Simulation summary

r2SCAN on r2SCAN+rVV10 geometries run on bare W(110) surface, surface W atom (bonded to 10 W, and to 2 C of the adsorbate; level with the adsorbate-free surface's top heavy atom) beside reacted W(CO)6 (split into C5O5W (on W) and CO (on W)), coverage 0.88 per nm² (remark: other products may be lower) finished: Bader charge of W (ground state) = 0.37 e, Bader charge of W (with the core hole, counting its charge) = -0.23 e